First-principles data

formula  space group  case  theory  result  measured
Pt4Zn3Ga  Pmmm  (011) surface  r2SCAN+rVV10  surface energy γ 1.6 J m-2  -
KAuO2  Cmce  -  r²SCAN  mass density 6.75 g/cc; ΔE vs. competing phases -122 meV atom⁻¹; cohesive energy of the solid 3.41 eV atom⁻¹  KAuO2 (Pmmm): density 7.06 g/cm³ (X-ray powder diffraction)